- PbZr$_{0.5}$Ti$_{0.5}$O$_3$(001) thin-film capacitor (polar tetragonal P4mm phase) with Ir-terminated IrAl(001) electrodes at zero bias (short circuit), 16 cation planes thick, ending in (Zr,Ti)O2 below and PbO above, ordered alloy, CsCl-type IrAl strained to fit the film, abrupt single-domain model, polarized away from the top interface: PBEsol on r2SCAN+rVV10 geometries (remark: not checked against measurements; the electrode is strained by up to 5.7%; carriers spilled into the film in r2SCAN+rVV10, so barriers and fields reflect a pinned band edge, not the interface) electric field across the film thickness (negative when opposing the polarisation) -4.4 MV/cm